Compound & Space group & Functional & Result \\
\hline
C$_{16}$H$_{11}$NO$_{2}$ & P$\bar{1}$ & r²SCAN+rVV10 & average Bader volume of C 10.3 Å³; average Bader volume of H 5.8 Å³; average Bader volume of O 16.3 Å³; average Bader volume of N 14.4 Å³ \\
TlCdVBr$_{6}$ & C2 & r²SCAN+U+rVV10 & average Bader volume of Tl 32.4 Å³; average Bader volume of Cd 17.0 Å³; average Bader volume of V 10.4 Å³; average Bader volume of Br 37.0 Å³ \\
PaCr$_{2}$B$_{6}$ & Immm & r2SCAN & average Bader volume of Pa 17.3 Å³; average Bader volume of Cr 8.4 Å³; average Bader volume of B 7.9 Å³ \\
Sr3AgN & No. 221 & r²SCAN+rVV10 & average Bader volume of Sr 22.1 Å³; average Bader volume of Ag 52.4 Å³; average Bader volume of N 21.5 Å³ \\
C$_{32}$H$_{30}$Si$_{2}$ & P$\bar{1}$ & r²SCAN+rVV10 & average Bader volume of Si 4.4 Å³; average Bader volume of C 12.1 Å³; average Bader volume of H 7.1 Å³ \\
Mg$_{5}$Ag$_{6}$Ge & Immm & r2SCAN & average Bader volume of Mg 6.2 Å³; average Bader volume of Ag 27.2 Å³; average Bader volume of Ge 20.4 Å³ \\
CaAs$_{2}$P & P$\bar{1}$ & r2SCAN & average Bader volume of Ca 14.3 Å³; average Bader volume of As 27.2 Å³; average Bader volume of P 20.8 Å³ \\
CdSbS$_{2}$Br & C2/m & r2SCAN & average Bader volume of Cd 17.0 Å³; average Bader volume of Sb 22.7 Å³; average Bader volume of S 26.2 Å³; average Bader volume of Br 34.4 Å³ \\
SrPt$_{5}$P$_{2}$ & Immm & r2SCAN & average Bader volume of Sr 16.5 Å³; average Bader volume of Pt 18.8 Å³; average Bader volume of P 13.0 Å³ \\
Cs$_{2}$MnV$_{2}$O$_{6}$Cl$_{2}$ & Cmm2 & r²SCAN+U & average Bader volume of Cs 36.4 Å³; average Bader volume of Mn 12.1 Å³; average Bader volume of V 7.8 Å³; average Bader volume of O 18.1 Å³; average Bader volume of Cl 32.7 Å³ \\
V$_{3}$Cr$_{2}$ & I4/mmm & r2SCAN & average Bader volume of V 11.8 Å³; average Bader volume of Cr 13.9 Å³ \\
Y$_{8}$Pt & P$\bar{6}$2m & r2SCAN & average Bader volume of Y 29.6 Å³; average Bader volume of Pt 37.3 Å³ \\
Fr$_{3}$PtH$_{5}$ & P4/mbm & r²SCAN+rVV10 & average Bader volume of Fr 41.3 Å³; average Bader volume of Pt 30.6 Å³; average Bader volume of H 11.0 Å³ \\
C$_{14}$H$_{12}$O$_{3}$ & P$\bar{1}$ & r²SCAN+rVV10 & average Bader volume of C 10.1 Å³; average Bader volume of H 6.2 Å³; average Bader volume of O 15.4 Å³ \\
LiAgCeCl$_{6}$ & P$\bar{3}$1c & r²SCAN+rVV10 & average Bader volume of Li 3.6 Å³; average Bader volume of Ag 18.9 Å³; average Bader volume of Ce 17.7 Å³; average Bader volume of Cl 29.9 Å³ \\
Zr$_{8}$Co$_{2}$Pd & C2/m & r2SCAN & average Bader volume of Zr 18.4 Å³; average Bader volume of Co 22.5 Å³; average Bader volume of Pd 28.2 Å³ \\